First-principles data

* Ti2MoS5Se [P3m1]: rVV10 elastic stiffness constant C33 51.85 GPa, elastic stiffness constant C44 15.68 GPa, ν_H 0.229
* Al3As2Bi [P3m1]: PBEsol formation enthalpy -0.2 eV per atom
* Ta2WNb [No. 216], on the lattice of Ta2WMo: r2SCAN mean nearest-neighbour (NN) spacing 2.792 Å, average Nb-site bond length (8 nearest neighbors) 2.792 Å
* RbAgS [No. 194]: PBEsol+D3(BJ) average electron effective mass 0.11 m0